First-principles data

Within DFT (r2SCAN), neutral B_i in tantalum niobium molybdenum carbide (Ta5Nb2MoC8) (space group No. 12) (32 atoms/cell) is found to have a density of states within about 0.4 eV of the Fermi level of 0.284 states/eV per atom.
Within DFT (r2SCAN), the (010) face of strontium cobalt rhenium oxide (Sr2CoReO6) (space group No. 14) (11.0 Å slab) (remark: not the ground state; doubtful) is found to have a net magnetic moment of 0.20 μB/atom.
Within DFT (PBEsol), Hf2VPt (space group P4/mmm) is found to have a volume of 17.3 Å³/atom.
Within DFT (r2SCAN), the Ti4SnN2O (11-20) surface (space group No. 187) (7.6 Å slab) is found to have a work function of 3.52 eV.